{"compound": "Cu2CdGeS2Se2", "space_group": "Fmm2", "method": "SevenNet-l3i5 (machine-learned potential)", "bulk modulus [GPa]": 60}
{"compound": "MgAl2TiO6", "space_group": "R-3", "method": "vdW-DF-C09", "remark": "doubtful: it includes the strain energy of another functional's geometry", "energy of formation [eV per atom]": -3.28}
{"compound": "SiGeN2O", "space_group": "P21", "method": "DFT-r2SCAN", "energy of formation [eV per atom]": -1.24}
{"compound": "ZrGe2O6", "space_group": "P-31m", "system": "+6.75% shear strain between [11-20] and [0001]", "method": "DFT-PBEsol", "energy relative to the unstrained cell [meV/atom]": 21.91, "shear stress [GPa]": 9.958}
{"compound": "LiScSeTe", "space_group": "R3m", "method": "DFT-PBEsol", "volume [Å³ per atom]": 22.3}
{"compound": "Ag2Zr2Zn", "space_group": "I4/mmm", "method": "DFT-PBEsol", "resistivity times mean free path, ρλ (along c) [10⁻¹⁶ Ω m²]": 13.21}
{"compound": "EuPd2Pt2Ag", "space_group": "Imm2", "method": "HSEsol", "volume [Å³ per atom]": 17.7}
{"compound": "HfZr2TiN4", "space_group": "Cmmm", "method": "DFT-r2SCAN", "density [g/cm³]": 8.470, "mean distance to the nearest neighbour [Å]": 2.245}